Computed values

According to HSE06, a Rh interstitial defect in wurtzite GaN in P6₃mc (charge +2, spin 1/2, about Cs symmetry, nucleus: Ga with 4 N at 1.93 to 2.01 Å, 4.14 Å from the atom with the most spin, mean of 2 alike) (remark: the isotropic part lacks core polarization) has an isotropic ⁶⁹Ga hyperfine coupling a of 29.3 MHz and an axial ⁶⁹Ga hyperfine coupling b (A∥ = a + 2b) of 1.80 MHz.